Computed values

| Formula | Case | Method | Remark | Result |
|---|---|---|---|---|
| rutile-structured TiO₂ with Ti-site co-substitution of 4 Mg and 8 Sb per 12-f.u. supercell | minimum-energy arrangement found, unstressed, SG P42/mnm, parent rutile axes a ≤ b, single domain, T = 0 K, fixed strain | PBEsol | the same calculation in r2SCAN+rVV10 missed its lab check; undoped rutile TiO2 comes out much too soft | average total (electronic + ionic) dielectric constant 11.1; ε_s along a 11.9; static ε_r along b 11.9; ε_c(0) 9.50 |
| rutile TiO₂–ZrO₂ with (101) superlattice ordering | cation planes per layer: 3/1, stress-free, SG P21/c, axes: ideal rutile, single domain, const. strain, T = 0 K | PBEsol | the same calculation in r2SCAN+rVV10 missed its lab check; the rutile cell can't hold a distortion that may lower it; a very soft mode makes the permittivity uncertain normal to the layers; undoped rutile TiO2 comes out much too soft | average total (electronic + ionic) dielectric constant 710; static dielectric constant perpendicular to the layers 252; ε_s along a 670; static ε_r along b 570; ε_c(0) 900 |
| polar orthorhombic (Pca21) Hf0.25Zr0.75O2 with Si on 3.12% of the cation sites | stress-free, one quasi-random Zr24Hf7SiO64 cell | PBEsol | - | mean static relative permittivity at constant strain 26.6; κ along the long axis a (static, fixed strain) 22.2; b-axis static k value at fixed strain 29.6; static dielectric constant along the polar c axis at fixed strain 27.9 |
| P42/nmc tetragonal Hf₀.₂₅Zr₀.₇₅O₂, Ga on 6.25% of cation sites, compensating O vacancies on 1.56% of O sites | no applied stress, one SQS realization with cell contents Zr₂₃Hf₇Ga₂O₆₃ | LDA | the same calculation in r2SCAN+rVV10 missed its lab check | mean static relative permittivity at constant strain 38.1; smallest principal component of the clamped static dielectric tensor 20.7; middle eigenvalue of the static dielectric tensor at fixed strain 44.5; highest principal static relative permittivity at constant strain 49.2 |
| BaZrO₃ in the perovskite structure with 1 Ga and 1 F substituting for Zr and O, respectively, per 8 f.u. | most stable configuration found, fully relaxed, P1 symmetry, pseudocubic a ≤ b ≤ c, clamped single-domain values at 0 K | PBEsol | the same calculation in r2SCAN+rVV10 missed its lab check; functionals disagree on whether it's polar; the cell is polar, so this may be a frozen ferroelectric's response; its symmetry isn't settled | average total (electronic + ionic) dielectric constant 46.8; ε_s along a 45.0; static ε_r along b 45.1; ε_c(0) 50.4 |
| tetragonal (P42/nmc) HfO2 with Mg on 6.25% of the cation sites and compensating vacancies on 3.12% of the O sites | clamped to the polar phase's (111) plane at -2% biaxial strain, in its own lowest orientation, one quasi-random Hf30Mg2O62 cell | r2SCAN+rVV10 | this method missed its lab check; the tetragonal cell is distorted, and is tetragonal only on average | mean static relative permittivity at constant strain 31.7; static ε_zz at fixed strain, z along the film normal and the fourfold axis at about 55° to z 32.5; smallest principal component of the clamped static dielectric tensor 17.3; middle eigenvalue of the static dielectric tensor at fixed strain 37.3; highest principal static relative permittivity at constant strain 40.5 |